SevenNet-l3i5 (machine-learned potential) run on RbTlI2 (R-3m, #166) finished: enthalpy of formation = -1.19 eV atom⁻¹
r²SCAN run on Ag4Fe2Sn2Se7S (Pm, #6) (remark: not the ground state) finished: largest atomic spin magnetic moment = 3.355 μB
HSE run on AlN (Fm-3m) finished: computed widest DOS gap near the Fermi level EF = 6.082 eV, computed energy of the lowest unoccupied state relative to the highest occupied state = 6.082 eV; vs expt.: AlN (wurtzite, P63mc): band gap 6.2 eV (298 K)
r²SCAN run on Ba2Ag3GaAl4 (C222, #21), strontium substitutional on barium, on 1 of 6 sublattice sites finished: cell length a = 6.433 Å, lattice constant b = 6.469 Å, c-axis lattice parameter = 11.14 Å, mean dopant–neighbour distance over the 16 closest atoms = 3.518 Å, volumetric strain based on volume per atom = -1.218 %
r²SCAN+SOC run on TaNi3 (P63/mmc), Nb substituting for Ta, 1 in 6 finished: mean density of states in a window of roughly ±0.4 eV centred on EF = 0.509 states/eV per atom
WC run on TaRuPd2 (P4/mmm, #123), hafnium substitutional on tantalum, on 1 of 8 sublattice sites finished: mean density of states in a window of roughly ±0.4 eV centred on EF = 0.703 states/eV per atom
r²SCAN run on Ga3NAs2 (Pmm2), neutral N vacancy, 24-atom cell finished: average outward relaxation of the first-neighbor shell around the defect = 0.063 Å, largest host-atom relaxation distance = 0.645 Å
HSE run on 2H-YCuO2, vanadium substitutional on copper, on 1 of 8 sublattice sites (remark: doubtful) finished: computed widest DOS gap near the Fermi level EF = 1.288 eV; vs expt.: undoped YCuO2 (phase not stated): optical gap 3.5 eV